When a (100) slab of Zr-Ru compound Zr₅Ru [C2/m] (d_slab = 20.5 Å) is calculated with HSE06, the calculated band gap is 0.0 eV.
We ran HSE06 on a (11-20) slab of Sr-Au-Cu compound SrAu₂Cu [R-3m] (d_slab = 11.1 Å) and found that its calculated band gap is 0.0 eV.